Calculations on Sn in place of Ga at the interface of Pd(001) on GaAs(001) (0.78×10¹⁴ per cm²) with r2SCAN (remark: the reference site may not be converged; an idealized interface; this method failed its lab check on Si and Ge) yield an energy to transfer the dopant from the GaAs interior to the interface of -1.06 eV.